Calculated properties

We ran ωB97M-V//r²SCAN+rVV10 on the reaction [C8H17O3P]H* + HfCp(NMe2)3 → [C8H17O3P]Hf(C5H5)(NMe2)2* + HNMe2 (HfCp(NMe2)3 = (cyclopentadienyl)tris(dimethylamido)hafnium) at a full inhibitor layer of octylphosphonic acid (bound by OctPO3H2 + OH* → PC8H17O3* + H* + H2O; 5.0 per nm²) on amorphous HfO2 with 6.7×10¹⁴ OH/cm² (1.19 nm² cell) (remark: not checked against measurements; from a constrained structure, not a true saddle; one patch of a glass that a learned potential made; the reference layer relaxed to a lower form) and found that its transition-state energy (relative to the separated reactants) is 6.41 eV and its activation barrier (from the adsorbed state) is 7.14 eV. We ran transition-state theory on optB88-vdW//r²SCAN+rVV10 on the reaction Ru(EtCp)2 → Ru(EtCp)* + EtCp* (Ru(EtCp)2 = bis(ethylcyclopentadienyl)ruthenium) at a full inhibitor layer of 1,2-ethanedithiol (bound by ethanedithiol → C2H5S2* + ½ H2; 6.1 per nm²) on clean copper (111) surface (1.48 nm² cell, gas at 10 Pa) (remark: not checked against measurements; a surface atom is drawn up, over an unknown barrier; from a constrained structure, not a true saddle; with estimated vibrations) and found that its log10 of the rate constant of the reaction from the adsorbed state in s⁻¹ (250 °C) is -10.7. When MoCl5 adsorbed on a full inhibitor layer of 1-octanethiol (bound by OctSH → C8H17S* + ½ H2; 6.1 per nm²) on clean tungsten (110) surface (1.48 nm² cell) is calculated with r²SCAN+rVV10 (remark: the adsorbed precursor is ionized, so this holds only at about one per cell), the shortest distance from the molecule's Cl to an inhibitor's H is 2.84 Å, the height of the precursor's Mo above the undisturbed layer's top heavy atom is 3.7 Å and the net Bader charge of the adsorbed molecule is -0.41 e. When the reaction [C5HF6O2]* + Ru(tmm)(CO)3 → [C5HF6O2]Ru(tmm)(CO)2* + CO (Ru(tmm)(CO)3 = tricarbonyl(trimethylenemethane)ruthenium) at a full inhibitor layer of hexafluoroacetylacetone (enol) (bound by Hhfac → C5HO2F6* + ½ H2; 2.5 per nm²) on clean ruthenium (0001) surface (1.57 nm² cell) is calculated with optB88-vdW//r²SCAN+rVV10 (remark: not checked against measurements; from a constrained structure, not a true saddle), the transition-state energy (relative to the separated reactants) is 2.10 eV and the activation barrier (from the adsorbed state) is 2.68 eV. When bis(ethylbenzene)molybdenum adsorbed on (0001)-oriented 4H-SiC whose topmost Si atoms each carry one chemisorbed H (0.98 nm² cell) is calculated with r²SCAN+rVV10 (remark: crowded by its periodic images; on the hexagonally stacked one of this polytype's two terraces), the shortest distance from the molecule's H to the surface's H is 2.29 Å and the net Bader charge of the adsorbed molecule is 0.04 e. When Mo(CO)6 adsorbed on a full inhibitor layer of isopropanol (bound by iPrOH → C3H7O* + ½ H2; 5.0 per nm²), less one molecule per cell, on clean TiN (100) facet (1.78 nm² cell, gas at 10 Pa) is calculated with transition-state theory on rev-vdW-DF2//r²SCAN+rVV10 (remark: not checked against measurements; with estimated vibrations), the log10 of the equilibrium fractional coverage by the intact molecule, ignoring reactions (250 °C) is -14.4. We ran HSE06-D3(BJ)//r²SCAN+rVV10 on the reaction Ru(tmm)(CO)3 → C7H5O3Ru* + H* (by C-H scission, and then H2O leaves to the gas; Ru(tmm)(CO)3 = tricarbonyl(trimethylenemethane)ruthenium) at a full inhibitor layer of aniline (bound by aniline + OH* → C6H6N* + H2O; 3.6 per nm²) on wurtzite-structure (B4) CoO(0001) with 5.7 bridging OH per nm², standing in for the native oxide of cobalt (1.40 nm² cell) (remark: not checked against measurements; other bonds change too) and found that its reaction energy (from the separated reactants to the adsorbed products) is 1.22 eV. We ran HSE06-D3(BJ)//r²SCAN+rVV10 on the reaction O-H* + CoCp(CO)2 → O-Co(CO)2* + CpH (CoCp(CO)2 = dicarbonyl(cyclopentadienyl)cobalt) at a full inhibitor layer of acetic acid (bound by AcOH + OH* → C2H3O2* + H2O; 0.7 per nm²) on methylated amorphous SiO2 with 2.8 Si-CH3/nm² and 1.4 OH/nm² (model of SiOCH) (1.45 nm² cell) (remark: not checked against measurements; one patch of a glass that a learned potential made; the slab may have a lower form) and found that its transition-state energy (relative to the separated reactants) is 2.06 eV, its activation barrier (from the adsorbed state) is 2.83 eV, its shift of the transition-state energy by the inhibitor (inhibited less uninhibited surface, each at its best site) is 1.01 eV, its reaction energy (from the separated reactants to the adsorbed products) is 1.28 eV and its reaction energy (from the separated reactants to the separated products) is 1.95 eV.